Crystal & Space group & Theory & Pressure coefficient of the band gap dE_g/dP [meV/GPa] & Calculated slope of E$_g$ versus the natural logarithm of volume [eV] & Calculated direct band gap deformation potential ∂E$_g$,dir/∂ln V [eV] & B [GPa] \\
\hline
monoclinic ClO$_4$Sb$_3$ & P2/c & DFT (r2SCAN) & -71.8 & 2.70 & 2.21 & 37.6 \\